Calculations on the (N_Ge + O_i) complex in germanium (at the experimental lattice parameters, charge state +1) with r2SCAN (remark: such values missed their lab check; one k-point can split like atoms by about 0.3 eV) yield a Ge 2p binding energy shift relative to defect-free bulk in the initial-state approximation (single atom 1.4 Å from the defect centre) of 0.71 eV, an initial-state contribution to the Ge 2p XPS binding-energy shift from the pristine crystal, averaged over 2 atoms 2.4 Å from the defect centre of 1.11 eV, a Ge 2p binding energy shift relative to defect-free bulk in the initial-state approximation (single atom 3.1 Å from the defect centre) of 0.11 eV, a Ge 2p binding energy shift relative to defect-free bulk in the initial-state approximation (single atom 3.3 Å from the defect centre) of 0.87 eV, a Ge 2p BE(defective) − BE(pristine), initial state only, 2-atom mean for the lower-valued of 2 kinds of site at 3.5 Å from the defect centre of 0.23 eV and an initial-state Ge 2p core-level binding energy shift relative to the pristine crystal, averaged over 2 atoms at 3.5 Å from the defect center (higher value of 2 inequivalent site types at that distance) of 0.31 eV.

Calculations on HF on the rutile GeO2 (110) surface, bare (coverage 0.93 per nm², reacted: split into F (on Ge) and H (on O), 1 F-H bond opened) with rev-vdW-DF2//r2SCAN+rVV10 (remark: not checked against measurements; depends on the slab's thickness) yield a reaction energy for chemisorption from the gas, with reaction at the surface (negative = exothermic) of -1.61 eV.

With ωB97M-V without VV10//ωB97X-D3(BJ), we obtain for gaseous Mo(C4H6)(CO)2 (name: (butadiene)dicarbonylmolybdenum) a dipole moment μ of 3.44 D.

With r2SCAN+rVV10, we obtain for a short-circuited SrRuO3/PbTiO3/SrRuO3 (001) capacitor with a tetragonal P4mm film and SrO-terminated electrodes (tFE = 17 cation layers, TiO2-terminated, film strain εxx = εyy = -2%, cubic perovskite SrRuO3 strained to the FE lattice, sharp interfaces, single domain, layer index starting at the interface at the tail of P) (remark: not checked against measurements) a layer-resolved density of states at EF for cation layer 1 of 0.0036 per eV per cation, a layer-resolved density of states at EF for cation layer 2 of 0.00035 per eV per cation, a layer-resolved density of states at EF for cation layer 3 of 5.1e-05 per eV per cation, a layer-resolved density of states at EF for cation layer 4 of 1e-05 per eV per cation, a layer-resolved density of states at EF for cation layer 5 of 2e-06 per eV per cation and a layer-resolved density of states at EF for cation layer 6 of 3.1e-07 per eV per cation.